When a Ga atom (bonded to 4 O; 3.65 Å from the defect) at an O vacancy (charge +2; the missing O was bonded to 1 In and 2 Ga; nearest metals In at 2.0 Å, Ga at 2.7 Å, Ga at 3.0 Å, Ga at 3.2 Å and Ga at 3.7 Å) in low-density a-InGaZnO₄ model with ρ = 4.75 g·cm⁻³ is calculated with r2SCAN (remark: such values missed their lab check; a learned potential made the glass; includes a lasting rearrangement of the glass), the quadrupole interaction constant C_Q of the ⁷¹Ga nucleus is -17.5 MHz and the electric-field-gradient (EFG) asymmetry η is 0.52.
We ran r2SCAN+rVV10 on the etch step (*O)3Si(OH) + HF(g) + NH3(g) → (*O)3SiF + H2O(g) + NH3(g) (HF replacing OH, with NH3 as the proton's relay) on a-SiO₂ (1.4 free OH nm⁻²) (at the Si atom initially coordinated to four O atoms at 1.62, 1.64, 1.64 and 1.66 Å, breaking the 1.62 Å bond, 1.45 nm² supercell) (remark: one patch of a glass that a learned potential made; one site of one small amorphous model; other bonds change too; the surface is metastable, as it has a lower form) and found that its length of the newly formed Si–F bond in the product is 1.58 Å.